{"formula": "H-terminated Si(110) (apart from the reaction site)", "case": "band of the Si-H stretch of SiH bonded to three Si (2 modes per cell) at the reacting site after the step SiH2Cl2(g) → SiH2Cl* + Cl* (at two bonded surface atoms (bare Si and bare Si)), 1.3 nm² surface cell", "xc": "PBEsol", "remark": "not checked against measurements; the product may have lower forms; rough, from few k-points", "infrared intensity (per cell, summed over both in-plane directions) [km/mol]": 83}